## KRb3In4Pb2Sn2 (I4mm)
HSE06 hybrid DFT results
alloy formation enthalpy from the P4mm parent compounds Rb2In2PbSn and K2In2PbSn: 1.045 meV/atom